Computed values

compound; space group; system; theory; remark; result
Sn3AuNa2; P6_3/mmc; neutral antisite Au on the Na sublattice (Au_{Na}) (6-fold site), periodic cell with 24 atoms; DFT-HSE06; -; theoretical occupied-unoccupied gap 0.000 eV
Zn4Hg2S5Se; P3m1; neutral Zn-site vacancy (V_{Zn}) (site 2 of 4), supercell size: 36 atoms, reference: pure elements; MACE-MPA-0+D3(BJ) (machine-learned potential); -; formation enthalpy 3.0 eV
Sn3Ge2; Cm; substitutional In on the Ge site (In_{Ge}) (next to 3 Ge and 1 Sn), substituted fraction x = 1/12; DFT-PBEsol; -; density of states within about 0.4 eV of the Fermi energy 0.155 states/eV per atom
InZr5; Cmmm; -; DFT-HSE06; -; density of states within about 0.2 eV of the Fermi energy 0.940 states/eV per atom
VInO4-V; -; substitutional As on the O site (As_{O}) (2-fold site), substituted fraction x = 1/16; r²SCAN+rVV10; doubtful: it includes the strain energy of another functional's geometry; substitution energy E_sub 4.8 eV
BaZnSe2; P42/m; (101) surface, 8.5 Å film; DFT-HSE06; -; electron affinity (EA) 2.9 eV
Al4Cu2Fe; I4/mmm; (1 0 1) surface plane, 11.5 Å slab; DFT-HSE06; -; workfunction 4.5 eV
AuSi7C8; P1; pair in the middle configuration; DFT-PBEsol; -; pair binding energy (negative = bound) -0.488 eV
Ag3RhPt5; Fmm2; -; PET-OMAD-S (machine-learned potential); -; volume per atom 15 Å³ per atom
MgCdSc3Ag; I4/mmm; -; OFR2; -; "density of states within about 0.4 eV of the Fermi energy 0.916 states/eV per atom; ΔH_mix relative to Mg2Sc3Ag (P4/mmm) and Cd2Sc3Ag (P4/mmm) -4.920 meV/atom"
CsVO3; Pbcm; (010) surface, 6.1 Å film; HSEsol; -; theoretical direct band gap 4.636 eV
Sn3AlZn4Ba2; P-4m2; -; optB88-vdW; doubtful; density of states within about 0.4 eV of the Fermi energy 0.288 states/eV per atom
MoV6; C2/m; (1 0 0) surface plane, 13.3 Å slab; DFT-PBEsol; -; density of states within about 0.2 eV of the Fermi energy 1.455 states/eV per atom
InKAs; P-1; -; DFT-PBEsol; doubtful: it relaxed to a cell whose proportions differ from the given one's by over 8%; volume per atom 30 Å³ per atom
RuTaSi; Pnma; neutral antisite Ru on the Ta sublattice (Ru_{Ta}), periodic cell with 24 atoms; DFT-r2SCAN; -; density of states within about 0.4 eV of the Fermi energy 0.506 states/eV per atom
CdYCsBr6; P312; -; DFT-PBEsol; -; formation enthalpy -1.7 eV atom⁻¹
Pt; I4/mmm; substitutional Rh impurity (Rh_{Pt}), substituted fraction x = 1/32; DFT-r2SCAN; -; density of states within about 0.4 eV of the Fermi energy 1.042 states/eV per atom
La2Pd6P; -; (0001) film, about 11 Å thick (on the ordered crystal's own axes), with Cu for the outermost Pd; DFT-PBEsol; -; workfunction 4.0 eV
Ni6Pd6Fe2CoMn; I4mm; -; LAK; -; "density of states within about 0.4 eV of the Fermi energy 0.626 states/eV per atom; spin polarization P close to the Fermi level -56.99 %; maximum local spin moment 3.882 μB"
Cu4Au5; I4/mmm; (0 0 1) surface plane, 3.6 Å slab; DFT-PBEsol; -; surface energy per unit area 1.5 J m-2
AuCu2; P63/mmc; Ag substituting for Au, 8.33% Ag; r²SCAN+SOC; -; density of states within about 0.4 eV of the Fermi energy 0.308 states/eV per atom
WRu5; -; (10-10) film, about 8 Å thick ({11-20} on the underlying hexagonal axes), with Ir for the outermost Ru; DFT-HSE06; -; theoretical band gap 0.0 eV
YNbN2; Pnma; (100) surface, 11.2 Å film; DFT-PBEsol; -; theoretical band gap 0.0 eV
BaPtTe; P63/mmc; -; DFT-PBEsol; -; formation enthalpy -1.1 eV atom⁻¹